DFT results

## SnSc2MgN4 in I-42m
DFT (PBEsol) results
volume: 14 Å³ per atom

## MoHg3N4 in Pmn2_1
HISS results
volume: 15 Å³ per atom

## AuCa2Sb in I4/mmm
SOGGA results
volume: 25 Å³ per atom

## Nb8AsP7 in Cmm2, biaxially strained by +0.8% in the (010) plane
MACE-MPA-0 (machine-learned potential) results
volume: 16 Å³ per atom

## infinite-layer NiLaO2
PET-OMat-S (machine-learned potential) results
volume: 13 Å³ per atom

## Y2SeSCl2 in Pmm2
optPBE-vdW results
volume: 28 Å³ per atom

## V2Ca2O7 in P-1, biaxially strained by -1% in the (001) plane
SevenNet-l3i5 (machine-learned potential) results
volume: 14 Å³ per atom

## AlInTeS2 in Cm
HSE06+D3(BJ) results
volume: 25 Å³ per atom

## PbGeSTe in Cm
HSE06 hybrid DFT results
volume: 28 Å³ per atom

## Hf2SrBa3S8 in C2
r2SCAN meta-GGA results
volume: 30 Å³ per atom

## ZrHfLa2Ge2 in Immm
r²SCAN+D3(BJ)-ATM+SOC results
volume: 25 Å³ per atom

## MoHf3N in Pm-3m
SevenNet-0 (machine-learned potential) results
volume: 17 Å³ per atom

## WCuAl in Fmmm
HSE06 hybrid DFT results
volume: 14 Å³ per atom

## PdNiGe in P4/nmm, +1.5% biaxial strain in the (110) plane
DFT (PBEsol) results
volume: 14 Å³ per atom

## SnSrK2S4 in I-42m, biaxially strained by -4.5% in the (001) plane
WC results
volume: 24 Å³ per atom

## AlPt2Ti2Sb in I-42d
DFT (PBEsol) results
volume: 19 Å³ per atom